{"compound": "AlBN2", "space_group": "P3m1", "system": "-4.5% biaxial strain in the (0001) plane, other dimensions held", "method": "PET-OMAD-S (machine-learned potential)", "elastic strain energy [meV/atom]": 68.13, "mean biaxial stress (tension positive) [GPa]": -32.63}
{"compound": "C15 TaV2", "system": "(001) biaxial strain, ε = +2.4%", "method": "PET-OMAD-S (machine-learned potential)", "elastic strain energy [meV/atom]": 10.95, "mean biaxial stress (tension positive) [GPa]": 4.862}
{"compound": "Ga4PBi2Sb", "space_group": "I-42m", "system": "uniaxial [001] strain of +1.5%", "method": "GGA-PBEsol", "elastic strain energy [meV/atom]": 0.967, "uniaxial stress (+ tensile, − compressive) [GPa]": 0.822}
{"compound": "HfSc3N4", "space_group": "Pm-3m", "system": "+3% uniaxial strain along [001], other dimensions held", "method": "MACE-MPA-0 (machine-learned potential)", "elastic strain energy [meV/atom]": 12.55, "uniaxial stress (+ tensile, − compressive) [GPa]": 11.05}
{"compound": "ZrO2", "space_group": "Pca21", "system": "+2.4% uniaxial strain along [001]", "method": "PET-OMAD-S (machine-learned potential)", "elastic strain energy [meV/atom]": 6.395, "uniaxial stress (+ tensile, − compressive) [GPa]": 7.663}
{"compound": "AlV", "space_group": "P-6m2", "system": "(0001) biaxial strain, ε = +0.75%", "method": "MACE-MPA-0 (machine-learned potential)", "elastic strain energy [meV/atom]": 1.344, "mean biaxial stress (tension positive) [GPa]": 1.937}
{"compound": "defect chalcopyrite ZnAl2Se4", "system": "uniaxially strained by -3% along [001], zero transverse strain", "method": "GGA-PBE", "elastic strain energy [meV/atom]": 4.315, "uniaxial stress (+ tensile, − compressive) [GPa]": -1.873}
{"compound": "BaPbHf2O6", "space_group": "Pmm2", "system": "uniaxially strained by +2.4% along [001], zero transverse strain", "method": "GGA-PBE", "elastic strain energy [meV/atom]": 5.698, "uniaxial stress (+ tensile, − compressive) [GPa]": 4.778}
{"compound": "OsSbS", "space_group": "P2_1/c", "system": "uniaxially strained by +4.5% along [100], zero transverse strain", "method": "GGA-PBEsol", "remark": "doubtful", "elastic strain energy [meV/atom]": 31.41}
{"compound": "Pb3S2Te", "space_group": "I4/mmm", "system": "uniaxial [001] strain of -0.5%", "method": "PET-OMat-S (machine-learned potential)", "elastic strain energy [meV/atom]": 0.268, "uniaxial stress (+ tensile, − compressive) [GPa]": -0.559}
{"compound": "W2Se3S", "system": "two-dimensional crystal, +3% uniaxial strain along the shortest lattice vector, other dimensions fixed", "method": "PET-OMat-S (machine-learned potential)", "elastic strain energy [meV/atom]": 9.508, "in-plane uniaxial stress (+ tensile, − compressive) [N/m]": 3.154}
{"compound": "RuAsP", "space_group": "Pmn2_1", "system": "uniaxial [001] strain of -1.5%", "method": "PET-MAD-S 1.6+D3(BJ) (machine-learned potential)", "elastic strain energy [meV/atom]": 3.919, "uniaxial stress (+ tensile, − compressive) [GPa]": -5.523}
{"compound": "CdZn3O4", "space_group": "Pm", "system": "under biaxial strain of +3% in the (001) plane, other dimensions fixed", "method": "GGA-PBE", "elastic strain energy [meV/atom]": 17.62, "mean biaxial stress (tension positive) [GPa]": 6.762}
{"compound": "Ta2NbN3", "space_group": "Imm2", "system": "uniaxial [010] strain of -0.75%", "method": "PET-MAD-S 1.6 (machine-learned potential)", "elastic strain energy [meV/atom]": 1.207, "uniaxial stress (+ tensile, − compressive) [GPa]": -4.924}
{"compound": "cubic WO3", "system": "uniaxial [001] strain of +1%", "method": "rev-vdW-DF2", "elastic strain energy [meV/atom]": 2.591, "uniaxial stress (+ tensile, − compressive) [GPa]": 5.950}
{"compound": "Co4NiSi10", "space_group": "R-3m", "system": "shear strain of +4.5% between the [1-100] and [0001] directions", "method": "MACE-MPA-0 (machine-learned potential)", "elastic strain energy [meV/atom]": 5.042, "σ_shear [GPa]": 2.784}